- La₂TiO₅ (Cmcm): r2SCAN+rVV10 calculated smallest direct gap 3.480 eV
- B7P3As2Sb2 (R3m): AK13 calculated smallest direct gap 1.568 eV
- Ba4MgIn (P4/mmm): SevenNet-0 (machine-learned potential) volume 48 Å³/atom
- MgIn₂O₄ (Fd-3m), on the lattice of CdIn2O4: HSE06 calculated band gap 3.1 eV
- Li₂SiSSe₂ (Imm2), on the lattice of Li2GeSSe2: LDA calculated band gap 0.4 eV
- Si₅C (P3m1), +0.8% biaxial strain in the (0001) plane: r²SCAN (remark: without LO-TO splitting) highest zone-center phonon frequency 736 cm-1
- half-Heusler HfPtGe: TASK mean electron effective mass 0.96 m_e
- CaZrIr₂ (P4/mmm), -4.5% biaxial strain in the (001) plane: MACE-MPA-0 (machine-learned potential) (remark: without LO-TO splitting) highest zone-center phonon frequency 236 cm-1
- HfPtNiCu (Pmmm): HSE03 volume 14 Å³/atom
- L12 TiPd3 (Pm-3m): EAM (force field) highest zone-centre vibration of the computed cell 253.2 cm⁻¹
- Ba3SrAu2O4Br2 (Cm): r²SCAN lowest optical phonon at the zone centre (negative if imaginary) 41.16 cm⁻¹, mean electronic relative permittivity 3.620, long-wavelength refractive index (mean over directions) 1.903
- InGaO₃ (Pcca), on the lattice of BiGaO3: r²SCAN lowest optical phonon at the zone centre (negative if imaginary) -97.43 cm⁻¹, mean electronic relative permittivity 4.532, long-wavelength refractive index (mean over directions) 2.129
- Ti₆Ga₂As (P-62m): OFR2 volume 16 Å³/atom
- CsBC (P-6m2): LDA formation energy 0.5 eV/atom
- ZnMoO₄ (P2₁/c), -0.5% biaxial strain in the (001) plane: HSE06 calculated smallest direct gap 5.788 eV; vs observed: unstrained ZnMoO4 (wolframite, P2/c): band gap 3.22 eV
- CdPbF₆ (R-3): r²SCAN volume 16 Å³/atom
- Hf2PtS5Se (P3m1), +1% uniaxial strain along [1-100]: PET-MAD-S 1.6+D3(BJ) (machine-learned potential) volume 21 Å³/atom
- Zr₂RhAu (P4/mmm): PBEsol resistivity times mean free path, ρλ (mean over directions) 7.255 10⁻¹⁶ Ω m², resistivity times mean free path, ρλ (in the basal plane) 7.253 10⁻¹⁶ Ω m², resistivity times mean free path, ρλ (along c) 7.259 10⁻¹⁶ Ω m², Poisson's ratio (Hill average) 0.403, longitudinal speed of sound in a polycrystal 4.187 km/s, transverse speed of sound in a polycrystal 1.687 km/s
- Mg₂ZrS₃O (Cm): PBEsol lowest optical phonon at the zone centre (negative if imaginary) 89.89 cm⁻¹, mean electronic relative permittivity 5.299, long-wavelength refractive index (mean over directions) 2.302
- Al₄NP₂As (P-4m2): GFN1-xTB (tight binding) bulk modulus 73 GPa
- SrPdAuSi₂ (I-4m2), -2.4% uniaxial strain along [110]: r2SCAN+SOC volume 19 Å³/atom
- BaAuO₄ (P-1): PBEsol (remark: doubtful: it relaxed to a cell whose proportions differ from the given one's by over 8%) mean electron effective mass 1.14 m_e
- chalcopyrite CdSiP₂: evGW0@r2SCAN calculated smallest direct gap 1.935 eV; vs observed: smallest direct gap 2.75 eV (chalcopyrite, 300 K, electroreflectance)
- LaTi₂Pd₂ (Fmmm): TPSS density of states within about 0.4 eV of the Fermi level 1.100 states/eV per atom